{"compound": "Ga-Zn-O in the amorphous phase (Ga:Zn at. ratio 1:2)", "system": "Ga atom (bonded to 4 O at 1.82 to 1.88 Å), melt-quench model no. 6, without defects", "method": "HSE06 on r2SCAN geometries", "remark": "such values missed their lab check; a learned potential made the glass", "quadrupole coupling C_Q of ⁷¹Ga [MHz]": -7.6}
{"compound": "tetragonal SrTiO3", "space_group": "I4/mcm", "system": "Mo on Ti's site, charge 0, spin 1, about C4h symmetry, nucleus: O with 1 Ti at 1.88 Å, 1 Mo at 2.02 Å and 4 Sr at 2.78 to 2.80 Å, 2.02 Å from the atom with the most spin, mean of 2 alike", "method": "DFT-HSE06", "remark": "some of the distortion may be the host's own", "net p spin on the atom (in its PAW sphere) [electrons]": 0.007}